{"formula": "unpassivated Rh(111) surface", "case": "reaction BH3 → BH2* + H* (dissociative adsorption), periodic surface cell, 0.99 nm²", "xc": "r²SCAN+rVV10", "remark": "other bonds change too; r2SCAN+rVV10's magnetism here may be an artefact; the saddle covers only a later part of the step", "TS bond length of the B–H bond that is cleaved [Å]": 1.91, "lower bound on the imaginary frequency of the transition state [cm^-1]": 316}